Simulation summary

Task: estimate the HSE06 ΔSCF on r2SCAN+rVV10 geometries result for a C atom (in C10H26MoN3O; bonded to 3 H and C; one of 6 alike) of the adsorbed product of the step O-Mo(NtBu)2(NMe2)* + H2O → O-Mo(NtBu)(NHtBu)(NMe2)(OH)* (earlier: Mo(NtBu)2(NMe2)2 binds at O-H and loses NMe2 as HNMe2) on α-cristobalite SiO₂ (101) with silanol number α_OH = 4.9 nm⁻² (single silanols) (coverage 0.61 per nm²) (remark: its lab check passed, but had no case like this; the product may have lower forms).
Answer: core-level C 1s binding energy (from the vacuum level of the adsorbate-free surface, calibrated to one measured line) 290.52 eV

Q: What does HSE06 ΔSCF on r2SCAN+rVV10 geometries give for a C atom (in C7H11HfN; bonded to 3 H and N; one of 2 alike) of the adsorbed product of the step O-H* + O-Hf(C5H5)(NMe2)2* → (O)2Hf(C5H5)(NMe2)* + HNMe2 (earlier: HfCp(NMe2)3 binds at O-H and loses NMe2 as HNMe2) on surface-hydroxylated m-ZrO₂(001) (7.5 OH_br/nm²) (coverage 0.93 per nm²) (remark: its lab check passed, but had no case like this; the product may have lower forms)?
A: The core-level C 1s binding energy (from the vacuum level of the adsorbate-free surface, calibrated to one measured line) is 290.38 eV.

Q: What does HSE06 ΔSCF on r2SCAN+rVV10 geometries give for a C atom (bonded to 3 H and Si; one of 3 alike) of intact adsorbed SiHMe3 on bare monoclinic HfO2(-111) (coverage 0.76 per nm²) (remark: its lab check passed, but had no case like this)?
A: The core-level C 1s binding energy (from the vacuum level of the adsorbate-free surface, calibrated to one measured line) is 289.78 eV.